DFT results

With rev-vdW-DF2, we obtain for cyclo[C(C(CH₃)₂)CHCHC(CH₃)CHCH]* on Ru(0001) (remark: this method missed its lab check) a reaction energy of formation from gaseous CH₄ and gaseous H₂ of 5.83 eV.
Calculations on BF adsorbed on Rh(211) with rev-vdW-DF2 (remark: this method missed its lab check) yield a ΔEf (vs. BH₃(g), HF(g), H₂(g)) of -3.38 eV.